First-principles data

underdense amorphous InGaZnO$_{4}$ of density 4.75 g/cm³, 96 O atoms, defect-free, quenched sample 6; r2SCAN (remark: not checked against measurements; a learned potential made the glass); standard deviation over atoms of the initial-state O 1s shift 0.39 eV; lowest initial-state O 1s binding-energy shift (relative to their mean) -0.87 eV; highest initial-state O 1s binding-energy shift (relative to their mean) 1.05 eV